Calculated properties

La5RuPt2 (space group C2/m) by r2SCAN meta-GGA → La 5d contribution to N(E_F) in states per eV per La atom 0.76, La 4f contribution to N(E_F) in states per eV per La atom 0.080, Ru 4d contribution to N(E_F) in states per eV per Ru atom 0.20, Pt 5d contribution to N(E_F) in states per eV per Pt atom 0.060
In2SiY5 (space group Pbam) by r2SCAN meta-GGA → Y 4d contribution to N(E_F) in states per eV per Y atom 0.67, In 5s contribution to N(E_F) in states per eV per In atom 0.008, In 5p contribution to N(E_F) in states per eV per In atom 0.29, Si 3p contribution to N(E_F) in states per eV per Si atom 0.20
Al2BIr6 (space group Fm-3m) by r2SCAN meta-GGA → Ir 5d contribution to N(E_F) in states per eV per Ir atom 0.51, Al 3p contribution to N(E_F) in states per eV per Al atom 0.11, B 2p contribution to N(E_F) in states per eV per B atom 0.099
BaIn2 (space group Imma) by r2SCAN meta-GGA → Ba 5d contribution to N(E_F) in states per eV per Ba atom 0.17, In 5s contribution to N(E_F) in states per eV per In atom 0.036, In 5p contribution to N(E_F) in states per eV per In atom 0.14
Cu3Sb2 (space group Ibam) by r2SCAN meta-GGA → Cu 3d contribution to N(E_F) in states per eV per Cu atom 0.13, Sb 5s contribution to N(E_F) in states per eV per Sb atom 0.037, Sb 5p contribution to N(E_F) in states per eV per Sb atom 0.63
Hf3TiPd12 (space group P4/mmm) by r2SCAN meta-GGA → Hf 5d contribution to N(E_F) in states per eV per Hf atom 0.060, Ti 3d contribution to N(E_F) in states per eV per Ti atom 1.20, Pd 4d contribution to N(E_F) in states per eV per Pd atom 0.032
BaMgPd2 (space group Pmmn) by r2SCAN meta-GGA → Ba 5d contribution to N(E_F) in states per eV per Ba atom 0.53, Pd 4d contribution to N(E_F) in states per eV per Pd atom 0.12
AlCaMg2 (space group Cmcm) by r2SCAN meta-GGA → Ca 3d contribution to N(E_F) in states per eV per Ca atom 0.53, Al 3p contribution to N(E_F) in states per eV per Al atom 0.72